Simulation summary

formula, space group, case, theory, remark, isotropic ²⁷Al hyperfine coupling a [MHz], axial ²⁷Al hyperfine coupling b (A∥ = a + 2b) [MHz]
bixbyite In2O3, Ia-3, "Al on In's site next to Mo on In's site, charge +1, spin 1, on the In site with 6 O at a mean 2.18 Å and the In site with 6 O at a mean 2.19 Å, about C1 symmetry, nucleus: Al with 6 O at 1.94 to 2.15 Å, part of the defect, 3.3 Å from the atom with the most spin", DD-PBE0 on HSE06 geometries, the isotropic part lacks core polarization, 12.0, 0.81